Calculated properties

Q: What does DFT (r2SCAN) give for the (100) surface of rock-salt LaS in Fm-3m?
A: The WF is 2.08 eV.
Experimentally, LaS (phase not stated) has a work function of 3.73 eV (1500 K, thermionic emission).

Task: estimate the optB86b-vdW result for La2TeI2 in R-3m.
Answer: energy barrier for interlayer sliding 1.39 meV/Å^2

Task: estimate the DFT (r2SCAN) result for LaNiAl2 in Cmcm.
Answer: volume 19.8 A^3/atom

Q: What does r²SCAN+rVV10 give for ordered GeTe0.5Se0.5S in C2?
A: The heat of formation is -0.26 eV/atom.

Q: What does DFT-PBE give for Ba3Si4 in Immm?
A: The calculated density is 4.36 g/cm3, the formation energy with respect to competing phases is 5 meV atom⁻¹, the cohesive energy per atom is 3.84 eV/atom and the DOS(E_F) is 0.65 per eV per atom.

Task: estimate the DFT (r2SCAN) result for Tl2CaO4 in Cmcm.
Answer: heat of formation -1.49 eV/atom

Q: What does DFT (r2SCAN) give for YBi2HO4 in P4/mmm?
A: The heat of formation is -1.77 eV/atom.

Task: estimate the VASP (PBEsol) result for cubic (3C) SiC with gallium doping of 10^17 cm⁻³, grown at 1425 °C and anion share 0.8.
Answer: base-10 logarithm of the hole concentration per cm³ 16.95, log10 of the compensating charge density in e/cm³ 13.29, log₁₀ solid solubility (cm⁻³) 17.58 and supersaturation (μ − μ_sat) -0.196 eV

Task: estimate the DFT code (PBEsol) result for HfO2: polar orthorhombic HfO2 with 3 Si and 1 H added, and 3 Hf removed, in charge state −1, structure e83c70.
Answer: E − E_initial -1.61 eV

Q: What does r²SCAN+D4 give for a BiBr3(0 0 1) slab in C2/m?
A: The ionization energy is 7.39 eV.

Task: estimate the DFT-PBE result for CaTaB4 in P6/mmm.
Answer: volume 10.4 A^3/atom

Task: estimate the DFT (r2SCAN) result for the (010) surface of Fe3CdAlB3 in Cmcm (remark: on (010), nearest to Cd).
Answer: energy barrier for dissociating gaseous H2 on the surface (r²SCAN) 1.59 eV, transition-state (TS) energy for H2 splitting at the r2SCAN level 1.59 eV and r2SCAN dissociative adsorption energy of H2 (adjacent fragments) 0.67 eV

Task: estimate the DFT (r2SCAN) result for an interstitial He atom (He_i) in Ti5Ta2C2N6 in P-1.
Answer: He binding energy (one added atom) -0.99 eV, effective volume of one added helium atom 1.9 Å^3 and change in total cell magnetisation on addition of one helium atom 0.00 Bohr magnetons

Q: What does DFT (r2SCAN) give for La2NSe in R-3m?
A: The calculated density is 6.67 g/cm3, the formation energy with respect to competing phases is 7 meV atom⁻¹, the cohesive energy per atom is 5.68 eV/atom and the DOS(E_F) is 0.45 per eV per atom.

Task: estimate the PySCF (B3LYP, small basis) result for tetrakis(methylthio)silane at 250 °C.
Answer: energy at the saddle point on the oxide surface 1.11 eV, ΔE_r on the oxide surface -0.38 eV and log10 selectivity towards oxide -1.42

Task: estimate the DFT-PBE result for the (10-11) surface of ScNbN2 in P63/mmc.
Answer: surface energy σ 2.52 J/m2